Calculated properties

formula & symmetry & method & result \\
\hline
wurtzite BeSe & P6$_{3}$mc, #186 & DFT (r2SCAN) & max. Γ phonon freq. (computed cell) 563.2 1/cm \\
monoclinic Pb$_{4}$SeS$_{2}$Te & C2/m, #12 & hybrid DFT (HSE06) & max. Γ phonon freq. (computed cell) 184.5 1/cm; mixing enthalpy with respect to C2/m Pb$_{4}$S$_{3}$Te and C2/m Pb$_{4}$Se$_{3}$Te -1.825 meV/atom \\